Calculated properties

Zr5Hf3N8 (R-3m, rhombohedral), zirconium-site tantalum (Ta_Zr) (site 3 of 3), substitution level 1/10 by SOGGA → density of states within about 0.4 eV of the Fermi level 0.312 states/eV per atom
Sn5NiY3 (P31m, trigonal), tin-site indium (In_Sn) (9-fold site), substitution level 1/15 by r2SCAN+SOC → density of states within about 0.4 eV of the Fermi level 0.564 states/eV per atom
Al2Mo3NbC2 (P3m1, trigonal), aluminum-site tin (Sn_Al) (next to 6 Al, 3 Mo and 3 Nb), substitution level 1/8 by DFT (PBEsol) → density of states within about 0.4 eV of the Fermi level 0.569 states/eV per atom
Ga6CoLa (P4/mmm, tetragonal), neutral gallium-on-lanthanum antisite defect (Ga_La), 32-atom simulation cell by N12 → density of states within about 0.4 eV of the Fermi level 0.482 states/eV per atom
MoP (P3m1), Ca substituting for Mo, 1 in 18 by HISS → density of states within about 0.4 eV of the Fermi level 0.310 states/eV per atom
AlTa2C MAX phase, tantalum-site manganese (Mn_Ta), substitution level 1/16 by r2SCAN meta-GGA → density of states within about 0.4 eV of the Fermi level 0.303 states/eV per atom, spin polarisation near the Fermi level 6.74 %, net spin moment of the cell 3.497 μB, largest spin moment on one atom 3.305 μB
Rh7Mo (Fm-3m, cubic) by HSE06 hybrid DFT → density of states within about 0.4 eV of the Fermi level 0.769 states/eV per atom
CuAl2-type iron digermanide, germanium-site rhenium (Re_Ge), substitution level 1/16 by optB86b-vdW → density of states within about 0.4 eV of the Fermi level 0.636 states/eV per atom, spin polarisation near the Fermi level -20.49 %, net spin moment of the cell 10.13 μB, largest spin moment on one atom 1.381 μB
PdSnTe4 (P2/m), neutral Sn interstitial, 24-atom cell by DFT (PBEsol) → density of states within about 0.4 eV of the Fermi level 0.465 states/eV per atom
LaBa3S4 (P2/c, monoclinic) by vdW-DF3-opt1 → density of states within about 0.4 eV of the Fermi level 0.299 states/eV per atom
AlHfC2 (P4/mmm, tetragonal), neutral hafnium vacancy (V_Hf), 32-atom simulation cell by HSE06 hybrid DFT → density of states within about 0.4 eV of the Fermi level 0.452 states/eV per atom
NiTi3 (Pm-3n, cubic), titanium-site molybdenum (Mo_Ti), substitution level 1/24 by r2SCAN+SOC → density of states within about 0.4 eV of the Fermi level 1.166 states/eV per atom
Zr3S3Se2Te (P3m1, trigonal), zirconium-site tantalum (Ta_Zr) (next to 6 S), substitution level 1/12 by r2SCAN+rVV10 → density of states within about 0.4 eV of the Fermi level 0.300 states/eV per atom
InAg2MgBa (I-4m2, tetragonal), barium-site strontium (Sr_Ba), substitution level 1/5 by HSE06 hybrid DFT → density of states within about 0.4 eV of the Fermi level 0.473 states/eV per atom
Al2AgTe4 (P-42m, tetragonal), neutral silver vacancy (V_Ag), 28-atom simulation cell by HSE06 hybrid DFT → density of states within about 0.4 eV of the Fermi level 0.188 states/eV per atom
Ti5TaRu6 (Immm), neutral Ru-on-Ti antisite (site 1 of 3), 24-atom cell by HISS → density of states within about 0.4 eV of the Fermi level 0.266 states/eV per atom
SnGe2 (Pmm2, orthorhombic) by BLYP → density of states within about 0.4 eV of the Fermi level 0.088 states/eV per atom
FeV3Hf2 (P6_3/mmc, hexagonal) by HSE06 hybrid DFT → density of states within about 0.4 eV of the Fermi level 0.636 states/eV per atom
Co3RuNb2 (P6_3/mmc, hexagonal) by HSE06 hybrid DFT → density of states within about 0.4 eV of the Fermi level 0.633 states/eV per atom, spin polarisation near the Fermi level 1.82 %, largest spin moment on one atom 2.044 μB
TiHfTe4 (P2/m, monoclinic) by rev-vdW-DF2 (remark: doubtful) → density of states within about 0.4 eV of the Fermi level 0.433 states/eV per atom
SrMg2AuGa (I4mm), Ca substituting for Mg, 1 in 10 by r2SCAN meta-GGA → density of states within about 0.4 eV of the Fermi level 0.566 states/eV per atom
MoTa2Si2C5 (P3m1, trigonal), silicon-site aluminum (Al_Si) (site 1 of 2), substitution level 1/8 by r2SCAN-L → density of states within about 0.4 eV of the Fermi level 0.404 states/eV per atom
Pd4YP2 (P4_2/mnm, tetragonal), neutral yttrium vacancy (V_Y), 28-atom simulation cell by DFT (PBEsol) → density of states within about 0.4 eV of the Fermi level 0.557 states/eV per atom
PdSr3Ba (I4mm, tetragonal), neutral interstitial barium (Ba_i), 25-atom simulation cell by r2SCAN+SOC → density of states within about 0.4 eV of the Fermi level 0.829 states/eV per atom